Simulation summary

Compound  Symmetry  Functional  net magnetic moment μ [Bohr magnetons per atom]
trigonal CaMgMo₂N₄  P3̄m1  DFT (r2SCAN)  0.0